DFT results

HSE06@PBE gives an ultrathin sheet of Mg2ZnCl6 (C2/m, No. 12) (2L) an electron affinity χ of 2.66 eV.
HSE06@PBE predicts that the (11-20) BeZnSe2 surface (P3m1, No. 156) (7.7-Å-thick slab) has an electron affinity χ of 2.95 eV.
PBE gives the (110) surface of Si (Ia-3) (7.1 Å film, hydrogen-capped) an electron affinity χ of 3.58 eV.
HSE06@PBE gives the (11-20) ordered In0.5Al0.5N surface (P3m1, No. 156) (9.9-Å-thick slab) an electron affinity χ of 4.00 eV.
HSE06@PBE gives the (110) magnesium oxide surface (9.0-Å-thick slab) an electron affinity χ of 2.40 eV. In experiments on MgO (Fm-3m), the electron affinity is 1 eV.
optB86b-vdW gives an ultrathin sheet of Al4Te2SeS (remark: doubtful) an electron affinity χ of 3.90 eV.
PBE predicts that the (100) surface of CsScF4 (I-4m2) (12.2 Å film) has an electron affinity χ of 2.25 eV.
rev-vdW-DF2 predicts that a sheet of GeSb2Se4 (R3m) (1 layer) (remark: doubtful) has an electron affinity χ of 4.97 eV.
HSE06@PBE gives a thin film exposing the (110) face of ordered Ga0.5Al0.5N (~10 Å thick ({100} of the parent cubic lattice)) an electron affinity χ of 3.27 eV.
PBEsol gives an ultrathin sheet of SnPtS4 (C2/m, No. 12) (2L) an electron affinity χ of 5.15 eV.
LDA gives the (001) surface of monoclinic HfO2 (P21/c) (5.2 Å film) (remark: doubtful: the cells may differ in a second way, such as a distortion that only some of them made, so their differences needn't come from the stated change) an electron affinity χ of 3.33 eV. Measurements on HfO2 (phase not stated) find an electron affinity of 2.7 eV.
PBE+D3(BJ) predicts that an ultrathin sheet of Janus SnSSe (2L) (remark: doubtful) has an electron affinity χ of 5.05 eV.
HSE06 predicts that the (100) ordered Ga0.4Al0.6Sb surface (Imm2, No. 44) (4.4-Å-thick slab) has an electron affinity χ of 3.56 eV.
HSE06@PBE gives a thin film exposing the (100) face of zirconia (≈9-Å-thick layer) an electron affinity χ of 1.38 eV.
PBEsol+D3(BJ) predicts that the (010) GaAl3PAs3 surface (Cm, No. 8) (6.0-Å-thick slab) has an electron affinity χ of 4.99 eV.
r2SCAN+rVV10 predicts that the (100) GaBP2 surface (P-4m2, No. 115) (12.3-Å-thick slab) has an electron affinity χ of 4.84 eV.